First-principles data

1T-lithium titanium disulfide by r2SCAN (remark: the magnetic order is undecided) → magnetic moment 0.22 μ_B/atom
Ba3N4Tl2 (space group Pnna) by HSE06 → computed band gap Eg 1.51 eV
ZrTe3 (space group P21/m), wavelength: 633, thickness: 10 by r2SCAN → smallest principal plasma frequency ħω_p 0.94 eV, reflectivity at 633 nm 41 %, −Re(ε)/Im(ε) at a wavelength of 633 nm 0.00, L* value 67, a* (redness/greenness) 4, b* 2
Br5KSn2 (space group I4/mcm) by r2SCAN+rVV10 → electron band mass 0.43 m_e
Bi2BrF7 (space group Imm2) by r2SCAN+rVV10 → formation energy -2.16 eV per atom
HfSe2 (hafnium(IV) selenide) (space group R-3m) by r2SCAN → electron band mass 0.37 m_e
AgAlS2 (silver thioaluminate) (space group Ibam) by r2SCAN+D4 → density ρ 4.00 g/cm³ [experiment: AgAlS2 (chalcopyrite, I-42d): density = 3.94 g/cm³]
C2HfU (space group I4_1/amd) by r2SCAN → magnetic moment 0.00 μ_B/atom